According to PET-OMat-S (machine-learned potential), MnZnOS (112̄0) [P3m1, #156] (3.6 Å film) has a surface energy σ of 0.40 J/m^2.
According to GGA-PBE, orthorhombic bismuth selenide (0 0 1) (11.4 Å film) has a surface energy σ of 0.18 J/m^2.
According to GGA-PBE, anti-CdI2-type dititanium oxide (112̄0) [P3̄m1, #164] (7.4 Å film) has a surface energy σ of 2.14 J/m^2.
At the GGA-PBEsol level, CuScSe₂ (1 1 0) [I4̄2d, #122] (8.0 Å film) shows a surface energy σ of 0.25 J/m^2.
At the PBE+D3(BJ) level, the (010) surface of AgAl3 [C2/m] (8.9 Å film) shows a surface energy σ of 1.27 J/m^2.
At the vdW-DF-C09 level, ordered Hf₀.₅Zr₀.₅O₂ (1 1 0) [I4₁/a, #88] (3.6 Å film) (remark: doubtful: it includes the strain energy of another functional's geometry) shows a surface energy σ of 1.29 J/m^2.
According to GGA-PBEsol, AuCuSn₂ (112̄0) [P3̄m1, #164] (8.5 Å film) has a surface energy σ of 0.90 J/m^2.
As measured, Fe (phase not stated) has a mean surface energy of 2 J/m² (high temperature, creep of wires). According to r2SCAN+rVV10, iron (0 0 1) [Fm3̄m, #225] (18.7 Å film) (remark: doubtful: it includes the strain energy of another functional's geometry) has a surface energy σ of 4.05 J/m^2.
At the GGA-PBEsol level, the (11-20) surface of GaAlSb2 [P3m1] (4.4 Å film) (remark: doubtful: it includes the strain energy of another functional's geometry) shows a surface energy σ of 0.48 J/m^2.
In experiments on SiO2 (amorphous), the mean surface energy is 0.259 J/m² (296 K, surface enthalpy, dried precipitated silica gel, heat of solution calorimetry). According to non-SCC DFTB (tight binding), the (100) surface of α-cristobalite SiO2 [P41212] (7.4 Å film) has a surface energy σ of 0.56 J/m^2.
According to RPBE, the (110) surface of B2 CoAl [Pm-3m] (4.0 Å film) (remark: doubtful: it includes the strain energy of another functional's geometry) has a surface energy σ of 2.08 J/m^2.
According to GGA-PBE, potassium trisulfide (1 0 0) [Cmc2₁, #36] (14.7 Å film) has a surface energy σ of 0.22 J/m^2.
According to RPBE, ordered Ta₀.₂₅Nb₀.₇₅Ru (0 1 0) [Cmmm, #65] (12.0 Å film) (remark: doubtful: it includes the strain energy of another functional's geometry) has a surface energy σ of 2.81 J/m^2.
According to GGA-PBE, tetragonal diiron arsenide (1 0 0) [P4/nmm, #129] (3.7 Å film) has a surface energy σ of 1.11 J/m^2.
According to r2SCAN+rVV10, MnCo₂Ni (1 1 0) [Pmm2, #25] (6.1 Å film) (remark: doubtful: it includes the strain energy of another functional's geometry) has a surface energy σ of 2.32 J/m^2.
At the GGA-PBEsol level, In₂GaAs₂Sb (0 1 0) [Imm2, #44] (12.9 Å film) shows a surface energy σ of 0.56 J/m^2.